Computed values

Ag3Au13 (space group Amm2), Cu_Ag defect (next to 2 Ag and 10 Au), 1 in every 6 substituted / hybrid DFT (HSE06) (remark: doubtful: it includes the strain energy of another functional's geometry) / substitution energy: 0.10 eV
Pb4Mg3S7 (space group R-3m), V_Mg^0 defect (site 1 of 2), 42-atom simulation cell / DFT (PBEsol) / density of states within about 0.4 eV of the Fermi level: 0.272 states/eV per atom
Al9Cu4Ni2 (space group P-3m1) / OFR2 / density of states within about 0.4 eV of the Fermi level: 0.227 states/eV per atom
YScCTe (space group P63mc), (11-20) surface, 5.5 Å film / DFT (PBEsol) / surface energy: 1.24 J/m2